Calculated properties

DFT-r2SCAN run on SrZrPt2 (P4/mmm, #123) finished: unscreened intraband plasma energy = 4.60 eV, lowest principal unscreened plasma frequency = 3.66 eV, position of the lowest plasmon resonance = 11.54 eV, solar absorptance of an opaque sample = 44 %, daylight transmittance of a 10 nm film = 33 %, hyperbolic bandwidth = 0.00 eV